Calculated properties

| formula | system | functional | remark | RA_doped − RA_clean [fΩ m²] | resistance-area product [fΩ m²] | average electron reflection coefficient [%] | specific Landauer conductance (per unit area) [×10¹⁵ S/m²] |
|---|---|---|---|---|---|---|---|
| Mn_Al at the Σ3 (112)[1$\bar{1}$0] STGB in L1₂ Al$_{3}$Sc | 0.61 solute atoms per nm² | r²SCAN + Landauer transport | this method missed its lab check on pure metals' clean boundaries; what a magnetic solute adds depends strongly on the functional; may not be converged | 0.090 | 1.86 | 51.1 | 0.2745 |
| tungsten substituted for silicon at the (011) twin boundary in MnP-structured NiSi | 1.51 solute atoms per nm² | r²SCAN + Landauer transport | this method missed its lab check on pure metals' clean boundaries; the solute changed the boundary's structure; may not be converged | 0.18 | 2.01 | 53.2 | 0.2638 |
| Mg impurity at the bcc W Σ9 (114)[1$\bar{1}$0] symmetric tilt GB | substituting for W, 4.69 solute atoms per nm² | r²SCAN + Landauer transport | this method missed its lab check on pure metals' clean boundaries; may not be converged | 0.26 | 1.59 | 58.0 | 0.3651 |
| S at a (11$\bar{2}$2)[1$\bar{1}$00] STGB in hcp Ru | substituting for Ru, 4.23 solute atoms per nm² | PBEsol + Landauer transport | the same calculation in r2SCAN missed its lab check on pure metals' clean boundaries; may not be converged | 0.337 | 0.730 | 54.9 | 0.7521 |
| Si-decorated Σ13 [001](510) symmetrical tilt boundary in fcc aluminum | substituting for Al, 0.82 solute atoms per nm² | LAK + Landauer transport | the same calculation in r2SCAN missed its lab check on pure metals' clean boundaries; may not be converged | -0.005 | 0.300 | 30.0 | 1.000 |
| Ru at the Σ5 (310)[001] symmetric tilt grain boundary in fcc Ir | substituting for Ir, 1.07 solute atoms per nm² | LAK + Landauer transport | the same calculation in r2SCAN missed its lab check on pure metals' clean boundaries; may not be converged | 0.013 | 0.833 | 62.6 | 0.7521 |
| W at the Σ19 (331)[1$\bar{1}$0] symmetric-tilt GB of fcc Cu | substituting for Cu, 3.59 solute atoms per nm² | LAK + Landauer transport | the same calculation in r2SCAN missed its lab check on pure metals' clean boundaries; may not be converged | 0.465 | 0.728 | 45.7 | 0.6280 |
| θ-CuAl$_{2}$ (112)[1$\bar{1}$0] symmetric tilt grain boundary with W replacing Cu | 1.21 solute atoms per nm² | PBEsol + Landauer transport | the same calculation in r2SCAN missed its lab check on pure metals' clean boundaries; may include another fault beside the boundary; a lower structure may exist; may not be converged | 0.327 | 0.843 | 46.4 | 0.5506 |
| Ru at the Σ9 (114)[1$\bar{1}$0] symmetric tilt grain boundary in fcc Rh | substituting for Rh, 3.26 solute atoms per nm² | r²SCAN + Landauer transport | this method missed its lab check on pure metals' clean boundaries; may not be converged | 0.033 | 0.442 | 51.1 | 1.156 |
| Mg on the Al site at the Σ3 (111)[1$\bar{1}$0] symmetric tilt grain boundary of CsCl-type RuAl | 6.49 solute atoms per nm² | r²SCAN + Landauer transport | this method missed its lab check on pure metals' clean boundaries; may not be converged | -0.4 | 1.10 | 60.4 | 0.5489 |
| Ag at the symmetric Σ5 (310)[001] tilt GB in Mo (bcc) | substituting for Mo, 1.27 solute atoms per nm² | LAK + Landauer transport | the same calculation in r2SCAN missed its lab check on pure metals' clean boundaries; may not be converged | 0.2 | 0.904 | 51.6 | 0.5716 |